Hf5WMo2N8 (Pm) / LDA / average distance from W to its 6 nearest neighbors 2.179 Å / average distance from Hf to its 6 nearest neighbors 2.230 Å
ReWMoO9 (P2/m) / PBE / average distance from W to its 6 nearest neighbors 1.918 Å / average distance from Re to its 6 nearest neighbors 1.895 Å
monoclinic WMoSeTe3 (Pm, #6) / rev-vdW-DF2 / average distance from W to its 6 nearest neighbors 2.690 Å
Nb3WS4Se4 (Cm) / PBE+D3(BJ) / average distance from W to its 6 nearest neighbors 2.508 Å / average distance from Nb to its 6 nearest neighbors 2.517 Å
monoclinic WTeMo2O12 (Cm, #8) / PBEsol / average distance from W to its 6 nearest neighbors 1.922 Å / average distance from Te to its 6 nearest neighbors 1.917 Å
monoclinic NbWS2Se2 (Cm, #8) / PBE+D3(BJ) / average distance from W to its 6 nearest neighbors 2.490 Å / average distance from Nb to its 6 nearest neighbors 2.508 Å